First-principles data

[DFT (LDA)] trigonal KLiTe2Zn (space group P3m1, trigonal): hole effective mass m_h* harmonically averaged over directions = 0.365 mₑ
[DFT-PBEsol] monoclinic C2LiS2 (space group C2/m, monoclinic): hole effective mass m_h* harmonically averaged over directions = 0.710 mₑ, Hill-averaged shear modulus G_H = 6.80 GPa, Hill-averaged Young's modulus = 18.24 GPa, Voigt-Reuss-Hill Poisson ratio ν_VRH = 0.341, polycrystalline longitudinal elastic wave velocity v_l = 4.010 km s⁻¹
[DFT-r2SCAN] MgHgZn2Te4 (space group I-42m): hole effective mass m_h* harmonically averaged over directions = 0.254 mₑ, max. Γ phonon freq. (computed cell) = 269.3 cm⁻¹
[WC] monoclinic CaGa2O5Pb (space group Cm, monoclinic): hole effective mass m_h* harmonically averaged over directions = 1.222 mₑ
[DFT-r2SCAN] monoclinic Hg4Mg2Se5Te (space group Cm, monoclinic): hole effective mass m_h* harmonically averaged over directions = 0.160 mₑ, max. Γ phonon freq. (computed cell) = 287.0 cm⁻¹, mixing energy relative to MgHg2Te3 and MgHg2Se3 in the Imm2 structure = 14.29 meV per atom
[DFT-PBEsol] monoclinic Cd2MgSTe2 (space group Cm, monoclinic) (remark: doubtful): hole effective mass m_h* harmonically averaged over directions = 0.259 mₑ
[r²SCAN+rVV10] trigonal AlGaSSe (space group P3m1, trigonal): hole effective mass m_h* harmonically averaged over directions = 0.503 mₑ
[EV93] trigonal ordered Zn0.625Hg0.375S (space group P3m1, trigonal): hole effective mass m_h* harmonically averaged over directions = 0.592 mₑ